DFT results

| crystal | symmetry | method | calculated band gap [eV] |
|---|---|---|---|
| Cu4ZnSi2S7 | No. 9 | HSE06 | 1.59 |
| K19InSn(CN2)11 | No. 1 | HSE06 | 3.66 |
| TlIn3P4 | No. 121 | HSE06 | 0.93 |
| SrLaAlTiO6 | No. 100 | HSE06 | 3.42 |
| RbTiTaO5 | Pnma | HSE06 | 5.11 |
| OsNb8Mo3O32 | No. 1 | HSE06 | 1.60 |
| BaWS4 | No. 52 | HSE06 | 2.33 |
| Hf9Re4Co | No. 194 | r²SCAN | 0.00 |